Tl3ClBr2 (P-6m2, #187), Se_Br defect, site fraction 1/8 / PBEsol (remark: doubtful: the moment doesn't fit the electron count, so bands are partly filled on this k-mesh) / net spin moment of the cell: 0.668 μB / largest spin moment on one atom: 0.163 μB